According to r2SCAN+rVV10, C7H8O2S2 [P21/c, monoclinic] has an electron effective mass of 4.00 electron masses.

According to r2SCAN+rVV10, C22H16O2 [Pc, monoclinic] has an electron effective mass of 11.00 electron masses.

According to r2SCAN+rVV10, CsNaPuBr6 [P-31c, trigonal] has an electron effective mass of 36.00 electron masses.

At the r2SCAN+U+rVV10 level, RbAgFeCl5 [C2/c] shows an electron effective mass of 34.00 electron masses.

According to r2SCAN+rVV10, C7H7Ag2BrO8S [P-1] has an electron effective mass of 3.10 electron masses.

According to r2SCAN+rVV10, Rb2ZnSnTe4 [I-42m, tetragonal] has an electron effective mass of 0.36 electron masses.

According to r2SCAN+rVV10, CsBaZnBr5 [C2/c, monoclinic] has an electron effective mass of 0.44 electron masses.

According to r2SCAN, LiAcNpO5 [C2/c] has an electron effective mass of 5.10 electron masses.

According to r2SCAN+U, Mg2Mn3O8 [P63mc] has an electron effective mass of 1.50 electron masses.

According to r2SCAN, Ba2HoNbO6 [Fm-3m] has an electron effective mass of 0.76 electron masses.

At the r2SCAN level, SbP2O7 [P21, monoclinic] shows an electron effective mass of 1.80 electron masses.

At the r2SCAN+U level, Bi2NiTiO6 [P21/c, monoclinic] shows an electron effective mass of 1.00 electron masses.

At the r2SCAN+U level, Ac3Al2MoO9 [P-3m1, trigonal] shows an electron effective mass of 0.48 electron masses.

At the r2SCAN level, K3GdV2O8 [P21/m, monoclinic] shows an electron effective mass of 10.00 electron masses.

According to r2SCAN, RbPrBeF6 [P21/m, monoclinic] has an electron effective mass of 0.90 electron masses.

According to r2SCAN, La2H2TeS [P-3m1, trigonal] has an electron effective mass of 0.44 electron masses.